DFT results

yttrium-doped wurtzite AlN (33.3% of cation sites), (0001) epitaxial film, biaxial strain of +3%, alloy modelled by one Al32Y16N48 SQS, spatially uniform P reversal passing through hexagonal BN-like layers / DFT-PBEsol / spontaneous polarization Ps (half the switched charge along c) 85.9 μC cm⁻²
wz-ZnO with Y and compensating vacancies on 4.17% and 2.08% of the cation lattice sites, respectively, zero external stress, single Zn45Y2O48 SQS cell, concerted ferroelectric switching via layered hexagonal geometry / DFT-r2SCAN (remark: includes an atom's hop to another site) / spontaneous polarization Ps (half the switched charge along c) 84.8 μC cm⁻²
zinc-doped wurtzite BeO (41.7% of cation sites), zero external stress, single Be28Zn20O48 SQS cell, concerted ferroelectric switching via layered hexagonal geometry / DFT-PBEsol / spontaneous polarization Ps (half the switched charge along c) 106.3 μC cm⁻²